crystal; space group; case; functional; remark; result
dissociation of H from adsorbed BHOC(CH3)(CHC(CH3)(O)), leaving BOC(CH3)(CHC(CH3)(O))* with H* also adsorbed, at Pt(111); -; -; r2SCAN+rVV10//rev-vdW-DF2; not checked against measurements; surface reaction energy ΔE, each adsorbate in its own cell -0.79 eV
Al3Ru2; I4/mmm; unsupported (001) film with a thickness of 2.14 nm, made, atomic layers: 15, termination: Al on Ru (both faces), unrelaxed first interlayer spacing: 1.26 Å, temperature: 300 K, current direction: [010]; PBEsol on rescaled r2SCAN geometries; not checked against measurements; "width-normalised Sharvin conductance G_Sh/W 13.5 G₀/nm; Sharvin conductance per unit cross section G_Sh/A 0.488 ×10¹⁵ S/m²; bulk-normalized ballistic conductance per area 0.991; conductivity normalised by its bulk value at the same constant τ 1.04"
Mo(EtBz)2/O3 thermal ALD process for Mo on Mo(111); -; doses: 10 Pa for 2 s then 100 Pa for 10 s, with 5 s purges, PhEt: ethylbenzene; a mean-field microkinetic model on optB88-vdW//rev-vdW-DF2 (worse than guessing on published processes); "this model missed its lab check; the growth of metal is probably false, as such processes give oxides; the precursor already loosens a ligand as it lands; the model has no sink for the precursor's carbon, so any that stays limits growth; saturation is unsure, as dense layers rebuild the surface; self-limited growth; growth that counts as self-limited may still rise with the dose"; net growth per cycle of molybdenum at a deposition temperature of 400 °C 21 atoms/nm²
six-coordinate site of α-AlF3(01-12); -; reaction Al* + 3 F* + 2 NH3(g) → Al vacancy + AlF(NH2)2(g) + 2 HF(g) at a top Al atom (originally bonded to 6 F), surface unit cell of 1.92 nm²; RPBE//r2SCAN+rVV10; r2SCAN+rVV10 missed its lab check on which materials etch; overall reaction energy per atom removed 5.18 eV
zinc-blende ZnS; F-43m; interstitial As, in the lowest form on its migration path; PBEsol; "a rival form or path lies close; not checked against measurements"; "relaxation volume for q = -1, E_F at the VBM 28.3 Å³; relaxation volume at charge -1, Fermi level at the bottom of the conduction band 19.6 Å³"
zinc-blende GaP; F-43m; Te on P's site next to Zn on Ga's site, charge 0, atom: Te with 3 Ga at 2.61 Å and 1 Zn at 2.65 Å, part of the defect; PBEsol ΔSCF on r2SCAN geometries; "such values missed their lab check, which had only other elements; one k-point can split like atoms by about 0.3 eV"; ΔE_B(Te 3d) relative to Te_P (q = +1) -0.48 eV
monoclinic HfO2(001) film with Ti3AlC(001) top and bottom electrodes; -; "O atom (bonded to 3 Hf at 2.01 to 2.12 Å; 2.9 Å from the defect's centre; 3.4 Å into the monoclinic HfO2(001) from the electrode's outer plane) at N on O's site (1.7 Å into the monoclinic HfO2(001) from the electrode's outer plane) in a stack"; r2SCAN ΔSCF; "atoms' shifts narrowly missed their lab check; one small model of the interface; atoms move off their sites; the stack's own moments are left out; the oxide's binding energies are probably too high"; Fermi-level-referenced O 1s binding energy (calibrated with one measured line) 531.16 eV
adsorbed CHCHCCH on Al-terminated NiAl(100); -; -; RPBE//rev-vdW-DF2; the same calculation in rev-vdW-DF2 missed its lab check; energy of formation from CH4(g) and H2(g) 4.79 eV
Si3H8* → SiH3SiHSiH3* + H* on Br-precovered, Si-terminated tetragonal WSi2(112) (6.4 Br/nm²); -; 1.24 nm² surface supercell; harmonic transition-state theory on r2SCAN+rVV10//rev-vdW-DF2; "the same calculation in rev-vdW-DF2 missed its lab check on clean surfaces' barriers; the surface itself rearranges; the layer has a lower arrangement that the search missed; the layer rearranges into a higher form than its reference, and a lower one may exist"; "log10 of the forward rate coefficient in s⁻¹ at 200 °C 1.2; log10 of the forward rate coefficient in s⁻¹ at 300 °C 2.9; log10 of the forward rate coefficient in s⁻¹ at 400 °C 4.1"
TiRu; Pm-3m; vacancy-assisted zinc migration, occupying the Ru lattice site, associated with a missing Ru atom; optB86b-vdW on r2SCAN geometries; "the same calculation in r2SCAN missed its lab check; an upper bound"; activation energy for diffusion with a frozen-in vacancy concentration 3.93 eV
NiSi2; Fm-3m; hydrogen hopping between interstitial positions, without tunneling correction; r2SCAN+rVV10 + harmonic transition-state theory on rescaled r2SCAN geometries and vibrations; "not checked against measurements; most of the impurity would be trapped at vacancies, so a measured diffusivity would be lower; reaching this path from the most stable site may cost more"; "log10 of the diffusion coefficient in m²/s at 100 °C -9.7; log10 of the diffusion coefficient in m²/s at 400 °C -8.1; log10 of the diffusion coefficient in m²/s at 800 °C -7.7; activation energy for diffusion from the Arrhenius slope at 400 °C 0.22 eV; log10 of the diffusion pre-exponential factor D_0 (m²/s) at 400 °C -6.5"
diffusion of the interstitial B along the coincidence interface of Al3Sc(111) with O-terminated α-quartz SiO2(0001); -; near-coincidence 3:4 cell, rotated through 30°, SiO2 layer under 1.7% and 1.7% in-plane strain; r2SCAN; "this method missed its lab check; an idealized interface; some host atoms leave their sites in the lowest form; depends on the coverage, as the displaced atoms near their own image; a lower structure may exist"; energy of the defect at the boundary minus that of the same defect in bulk Al3Sc -1.99 eV
atomic Cl adsorbed on Ni-terminated δ-Ni2Si(100) (axes b < a < c) precovered with 2.9 CH2CHCH2 per nm²; -; 1.05 nm² cell; RPBE//rev-vdW-DF2; the same calculation in rev-vdW-DF2 missed its lab check on clean surfaces; "adsorption energy E_ads (negative = bound) -2.69 eV; E_ads − E_ads(clean surface), positive if weaker 0.39 eV"
fluorine-terminated m-ZrO2(-111) with a F surface density of 18.0 nm⁻²; -; "reaction ZrI* + 3 F* → Zr vacancy + ZrF3I(g) at a top Zr atom (originally bonded to 6 F; already out on the surface, 6.4 Å from its lattice site), rebuilt surface structure, A_cell = 1.33 nm²"; rev-vdW-DF2//r2SCAN+rVV10; "not checked against measurements; the surface has many rebuilt forms, and lower ones may exist; the surface is metastable, as it has a lower form"; energy required for desorption of the etch product 1.98 eV
low-density amorphous InGaZnO4 (4.75 g/cm³); -; "Zn atom (neighbours O at 1.89, 1.90, 2.03 and 2.04 Å; nearest metal In at 2.87 Å; 7.02 Å from the defect) at an O vacancy holding one H (charge 0; as H on metal; the missing O was bonded to 1 In, 1 Ga and 1 Zn; nearest metals In at 2.1 Å, Zn at 2.1 Å, Ga at 3.0 Å, Ga at 3.5 Å and Zn at 3.7 Å)"; HSE06 on r2SCAN geometries; "not checked against measurements; a learned potential made the glass; the isotropic part lacks core polarization; this form is never the stable one in HSE06"; "A_iso(⁶⁷Zn) 4.2 MHz; principal ⁶⁷Zn hyperfine coupling constant of smallest magnitude 3.0 MHz; ⁶⁷Zn hyperfine coupling A_yy (intermediate-magnitude principal value) 3.6 MHz; principal ⁶⁷Zn hyperfine coupling constant of largest magnitude 5.9 MHz"
β-Si3N4(0001) slab terminated by 6.0 NH2 and 6.0 NH per square nanometer of surface; -; "N atom (in a molecule with no bond to the surface; bonded to C and Ta) of intact adsorbed Ta(NtBu)(NEt2)3, adsorption density 0.67 nm⁻²"; HSE06 ΔSCF on r2SCAN+rVV10 geometries; its lab check passed, but had no case like this; "N 1s core ionization energy (relative to the vacuum level of the surface with no adsorbate, calibrated using one experimental peak) 400.92 eV; N 1s core-level shift with respect to the substrate line 0.49 eV"